Computed values

4H-SiC in P6_3mc, no. 186, antisite silicon on the carbon sublattice paired with a vanadium-for-silicon substitution, 4H polytype, charge +2, spin 1/2, on the hexagonal site of C and the hexagonal site of Si, about Cs symmetry, nucleus: C with 4 Si at 1.84 to 1.89 Å, 3.68 Å from the atom with the most spin, mean of 2 alike; DD-PBE0 on HSE06 geometries; A_iso(¹³C): 4.67 MHz; dipolar part of the ¹³C hyperfine interaction, (A∥ − A_iso)/2: 0.82 MHz; spin-up minus spin-down electron count in the atom's Voronoi cell: 0.004 electrons